Computed values

(100) ordered PbSe$_{0.5}$Te$_{0.5}$ surface (I4$_{1}$/amd, No. 141), 9.4 Å film
functional: HISS
ionization energy: 4.80 eV

Cs2TlCl5 (I4mm), (100) surface, 19.3 Å film
functional: r2SCAN
ionization energy: 7.52 eV

Lu2TiO5 (Cmcm), (001) surface, 5.1 Å film
functional: vdW-DF
ionization energy: 4.26 eV

SnHg3Se4 (I-42m), (100) surface, 12.5 Å film
functional: HSE06
ionization energy: 5.21 eV

(001) In$_{2}$SnBr$_{2}$I$_{2}$ surface (C2/m, No. 12), 15.0 Å film
functional: PBEsol
ionization energy: 4.58 eV

aragonite CaCO3 (Pnma), (001) surface, 7.9 Å film
functional: MS-PBEl
ionization energy: 5.02 eV

(010) lead titanium oxide surface (C2/m, No. 12), 7.6 Å film
functional: SOGGA
ionization energy: 5.04 eV
experimental value: PbTiO3 (P4mm): ionisation energy = 6.9 eV (valence band maximum relative to vacuum)

(11$\bar{2}$0) CaBe$_{2}$P$_{2}$ surface (P$\bar{3}$m1, No. 164), 9.3 Å film
functional: LDA
ionization energy: 4.25 eV